Calculated properties

* rhombohedral Ag2TaNbO6 [R3], on the lattice of Na2TaNbO6: HSE06@PBE computed energy gap 3.65 eV
* rhombohedral Cd5ZnS6 [R3], -3% biaxial strain in the (0001) plane, other dimensions held: PBE0@PBE computed energy gap 3.06 eV
* rhombohedral La2RuAlO6 [R-3], -1% uniaxial strain along [0001]: PBEsol computed energy gap 0.00 eV
* thortveitite-type In2Ge2O7, at 5 GPa: PBEsol+D3 computed energy gap 2.25 eV; vs observed: In2Ge2O7 (C2/m) at ambient pressure: band gap = 4.43 eV